Calculated properties

Formula & Method & Remark & Result \\
\hline
Co$_{2}$MnGa(100) on a monoclinic Al$_{2}$O$_{3}$(100) substrate & r2SCAN+rVV10 with HSE06 band edges & this method failed a lab check: a barrier's change between two metals on one substrate & n-type Schottky barrier 2.00 eV; p-type Schottky barrier 4.64 eV \\
Pt(111) on a MoSe$_{2}$(0001) substrate & r2SCAN+rVV10 with HSE06 band edges & this method failed a lab check: a barrier's change between two metals on one substrate & n-type Schottky barrier 0.774 eV; p-type Schottky barrier 0.628 eV \\
I41/amd YSi2(101) on I-42m Cu2ZnGeS4(110) & r2SCAN+rVV10 with HSE06 band edges & this method failed a lab check: a barrier's change between two metals on one substrate & n-type Schottky barrier 0.845 eV; p-type Schottky barrier 0.816 eV \\
InGaAs$_{2}$(001) covered by CoAl & r2SCAN with HSE06 band edges & this method failed a lab check: a barrier's change between two contacts on one III–V crystal; this method failed a lab check: a barrier's change between two nitrides or other such compounds on Si or Ge & n-type Schottky barrier -0.0736 eV; p-type Schottky barrier 0.593 eV \\
P63/mmc C(0001) on P21/m HfSe3(001) & r2SCAN+rVV10 with HSE06 band edges & this method failed a lab check: a barrier's change between two metals on one substrate & n-type Schottky barrier 0.298 eV; p-type Schottky barrier 0.529 eV \\
Ag(100) on a TlErS$_{2}$(0001) substrate, coincidence cell 2 & r2SCAN+rVV10 with HSE06 band edges & this method failed a lab check: a barrier's change between two metals on one substrate; 4f levels left out & n-type Schottky barrier 1.12 eV; p-type Schottky barrier 0.696 eV \\
LaSe(100) on an Ag$_{2}$SiS$_{3}$(001) substrate & r2SCAN+rVV10 with HSE06 band edges & this method failed a lab check: a barrier's change between two metals on one substrate & n-type Schottky barrier -0.0138 eV; p-type Schottky barrier 2.52 eV \\
Fe(110) contact to monolayer PtSe$_{2}$ & r2SCAN+rVV10 with HSE06 band edges & this method failed a lab check: a barrier's change between two contacts, against spectra & n-type Schottky barrier 1.15 eV; p-type Schottky barrier 0.595 eV \\
Ag(001) on a baddeleyite-type HfO$_{2}$(111) substrate & r2SCAN+rVV10 with HSE06 band edges & - & n-type Schottky barrier 1.63 eV \\
Al(111) on a SrBi$_{2}$O$_{4}$(100) substrate, coincidence cell 2 & r2SCAN+rVV10 with HSE06 band edges & this method failed a lab check: a barrier's change between two metals on one substrate & n-type Schottky barrier 0.857 eV; p-type Schottky barrier 2.68 eV \\
Tl(0001) on a LiNbO$_{3}$(11−20) substrate & r2SCAN+rVV10 with HSE06 band edges & - & n-type Schottky barrier 0.628 eV \\
TbTe(100) on a RuAl$_{2}$(111) substrate & r2SCAN+rVV10 with HSE06 band edges & this method failed a lab check: a barrier's change between two metals on one substrate; 4f levels left out & n-type Schottky barrier 0.851 eV; p-type Schottky barrier -0.258 eV \\
HfB$_{12}$(110) on a TaON(100) substrate, coincidence cell 2 & r2SCAN+rVV10 with HSE06 band edges & this method failed a lab check: a barrier's change between two metals on one substrate & n-type Schottky barrier 0.329 eV; p-type Schottky barrier 2.75 eV \\
amorphous SiZrO$_{4}$/4H-SiC interface & r2SCAN with hybrid band edges & a learned potential made the glass; this method failed a lab check: barrier for electrons & conduction band offset (insulator relative to the semiconductor) 1.27 eV \\
YIr$_{2}$(100) on a Sr$_{3}$Ti$_{2}$O$_{7}$(001) substrate & r2SCAN+rVV10 with HSE06 band edges & this method failed a lab check: a barrier's change between two metals on one substrate & n-type Schottky barrier 0.168 eV; p-type Schottky barrier 3.28 eV \\
HfGe$_{2}$(010) on a rhombohedral MoS$_{2}$(0001) substrate & r2SCAN+rVV10 with HSE06 band edges & this method failed a lab check: a barrier's change between two metals on one substrate & n-type Schottky barrier 0.397 eV; p-type Schottky barrier 1.01 eV \\
Au(111) on an Ag$_{2}$SeO$_{4}$(001) substrate & r2SCAN+rVV10 with HSE06 band edges & this method failed a lab check: a barrier's change between two metals on one substrate & n-type Schottky barrier 0.788 eV; p-type Schottky barrier 1.25 eV \\
Zr$_{5}$Te$_{4}$(110) on a NaMgF$_{3}$(101) substrate & r2SCAN+rVV10 with HSE06 band edges & this method failed a lab check: a barrier's change between two metals on one substrate & n-type Schottky barrier 2.35 eV; p-type Schottky barrier 7.25 eV \\
Pm-3m VTc(100) on Pm-3m Ca3SnO(100) & r2SCAN+rVV10 with HSE06 band edges & this method failed a lab check: a barrier's change between two metals on one substrate & n-type Schottky barrier 0.715 eV; p-type Schottky barrier -0.474 eV \\
TiN(100) on a CaCd$_{2}$P$_{2}$(0001) substrate & r2SCAN+rVV10 with HSE06 band edges & this method failed a lab check: a barrier's change between two metals on one substrate & n-type Schottky barrier 0.544 eV; p-type Schottky barrier 1.07 eV \\
NiAl(110) on a LaYO$_{3}$(001) substrate & r2SCAN+rVV10 with HSE06 band edges & this method failed a lab check: a barrier's change between two metals on one substrate & n-type Schottky barrier 2.82 eV; p-type Schottky barrier 3.54 eV \\
I4/mcm Nb5Si3(110) on P3121 AlAsO4(01-12) & r2SCAN+rVV10 with HSE06 band edges & this method failed a lab check: a barrier's change between two metals on one substrate & n-type Schottky barrier 0.556 eV; p-type Schottky barrier 5.68 eV \\
Pb(111) on a Nb$_{2}$O$_{5}$(111) substrate & r2SCAN+rVV10 with HSE06 band edges & - & n-type Schottky barrier 0.511 eV \\
Pd$_{7}$Se$_{2}$(001) on a SiGe(110) substrate & r2SCAN+rVV10 with HSE06 band edges & this method failed a lab check: a barrier's change between two metals on one substrate & n-type Schottky barrier 0.867 eV; p-type Schottky barrier 0.141 eV \\